[r2SCAN on HSE06 geometries] monoclinic zirconium(IV) oxide (#14), complex formed by a vacancy on the oxygen sublattice and niobium on the zirconium site, charge -2, spin 1/2, on the O site with 4 Zr at a mean 2.21 Å, about C1 symmetry, nucleus: Zr with 6 O at 2.08 to 2.26 Å, 3.2 Å from the atom with the most spin (remark: hardly checked against measurements for such a metal; the isotropic part lacks core polarization; in a test radical the isotropic part was over 25% off the all-electron value): Zr-91 spin-dipolar hyperfine constant A_dip (A∥ = A_iso + 2A_dip) = 1.45 MHz
[DFT-HSE06] hafnium zirconate (HfZrO4) (#7), complex formed by silicon on the hafnium site and aluminum on the hafnium site, polar orthorhombic phase, Hf and Zr in alternate (001) planes, charge 0, spin 1/2, about C1 symmetry, nucleus: Zr with 7 O at 2.05 to 2.32 Å, 3.44 Å from the atom with the most spin (remark: a lower, rearranged state exists; the isotropic part lacks core polarization): Zr-91 spin-dipolar hyperfine constant A_dip (A∥ = A_iso + 2A_dip) = -0.35 MHz